First-principles data

Crystal  System  Theory  Remark  Stable defect charge from VBM to CBM of amorphous In3GaZn2O8 [e]
hydrogen interstitial close to the amorphous HfO2/amorphous In3GaZn2O8 interface  3.6 Å into the amorphous In3GaZn2O8 from interface 2, bonded to 1 O at charge +1, bonded to 1 In at charge -1  TASK  one site in one model; shallow levels aren't counted  1
near-interface Hf_In plus H in an a-Al2O3/a-In3GaZn2O8 stack  2.4 Å into the amorphous In3GaZn2O8 from interface 1  HISS  one site in one model; shallow levels aren't counted  2